Simulation summary

[r²SCAN+rVV10] α-cristobalite SiO2(101) with a single-silanol density of 4.9 nm⁻², band of the Hf-O stretch of O bonded to Hf and In (mixed with the motion of the slab's own bonds; one mode per cell) at the reacting site after the step Hf-O-H* + InMe3 → Hf-O-InMe2* + CH4 (earlier: HfCl4 binds at O-H and loses Cl as HCl, then H2O replaces the grafted group's Cl with OH, releasing HCl (three times)), 1.6 nm² cell (remark: the product may have lower forms; less sure, as it couples to atoms that were held): share of the named motion in the band = 42 %